DFT results

We ran PBEsol+DMFT at 600 K with a fixed double counting on Cr4GaC2As (P63/mmc) (double counting: fixed, bands: pbesol, kelvin: 600) and found that its proportion of states on the magnetic ions at the poorer edge of the DMFT band gap, defined as 0 if the gap is absent or set by a broad band is 0.00 %.
We ran r2SCAN+DMFT at 300 K with a fixed double counting on hexagonal CrB2 (chromium diboride) (P63/mmc) (double counting: fixed, bands: r2scan, kelvin: 300) and found that its proportion of states on the magnetic ions at the poorer edge of the DMFT band gap, defined as 0 if the gap is absent or set by a broad band is 0.00 %.